Simulation summary

## gas-phase reaction ZnMe(O2CH) → ZnMe + O2CH
PBE0-D3(BJ) results
d(Zn-O) to the leaving ligand in the reactant: 2.051 Å
total Mayer-Wiberg bond order to the leaving ligand: 0.34
QTAIM charge of the leaving ligand in the reactant: -0.71 e
electronic bond dissociation energy without fragment relaxation: 461 kJ mol⁻¹

## gas-phase reaction ZnCl(OSiH3) → ZnCl + OSiH3
PBE0-D3(BJ) results
d(Zn-O) to the leaving ligand in the reactant: 1.743 Å
total Mayer-Wiberg bond order to the leaving ligand: 0.42
relaxed force constant of the breaking bond: 381 N/m
QTAIM charge of the leaving ligand in the reactant: -0.65 e
electronic bond dissociation energy without fragment relaxation: 422 kJ mol⁻¹